Computed values

Pb2Ge6S3Se5, atomically thin sheet by HSE06 => CBM depth below vacuum 3.68 eV
PtAsBr (P3m1), sheet, 2 layers by PBE+D3(BJ) (remark: doubtful) => CBM depth below vacuum 4.00 eV
MoAsF (R3m) by PBE+D3(BJ) => formation energy per atom -0.82 eV per atom
ZrHf3S8 (P-3m1), neutral V_S (site 3 of 4), supercell size: 36 atoms, reference: pure elements by PET-OMat-S (machine-learned potential) (remark: doubtful: it includes the strain energy of another functional's geometry) => ΔEf 3.24 eV
iron, (111) thin film, film thickness ~8 Å by LDA => magnetic moment per atom 2.61 Bohr magnetons per atom
Cu2NiPt (010) surface (C2/m), 6.6 Å thin film by PBEsol => surface energy γ 2.29 J/m^2
NiZrSi2 (100) surface (Pmn21), 7.7 Å thin film by PET-OMAD-S (machine-learned potential) => surface energy γ 1.61 J/m^2
LuRbOS (11-20) surface (R3m), 3.7 Å thin film by r²SCAN => ionization potential 5.03 eV
zincblende SiGe (110) surface (F-43m), 7.9 Å thick hydrogen-passivated film by HSEsol => calculated band-gap energy 1.85 eV; vs lab value: Si0.5Ge0.5 (alloy, amorphous): optical gap = 1.45 eV (film, hydrogenated a-Si,Ge:H, about 50 at.% Ge, glow discharge, Tauc plot)
lanthanum trihydride (110) surface (Fm-3m), 7.9 Å thin film by LDA => CBM depth below vacuum 2.22 eV
Cu2SrN2 (110) surface (P2/m), 12.5 Å thin film by r²SCAN => surface energy γ 0.02 J/m^2
NbTi3C4 (Pm-3m) by PBEsol => atomic volume 10.2 Å³/atom
KH2N (100) surface (P42/ncm), 9.9 Å thin film by PBEsol => CBM depth below vacuum 1.63 eV
Fe2S3O12 (R-3), Co_Fe (site 2 of 2), 1-in-4 replacement by PBEsol => net spin magnetization integrated over the cell 19 μ_B, maximum spin magnetic moment on a single atom 4.045 μ_B
PdPtSi (100) surface (I-4m2), 6.0 Å thin film by PBEsol => surface energy γ 1.47 J/m^2
Ga2PAs (Pmc21), (110) surface, 10.3 Å film by PBE => CBM depth below vacuum 3.83 eV